lone Fe ad-atom on Cu(100) by r2SCAN+rVV10 -> distance to the nearest Cu atom (at its lowest site) 2.40 Å, height above the clean surface's outermost atom (at its lowest site) 1.59 Å, Bader charge (at its lowest site) 0.33 e, magnitude of its Hirshfeld spin moment (at its lowest site) 3.49 μB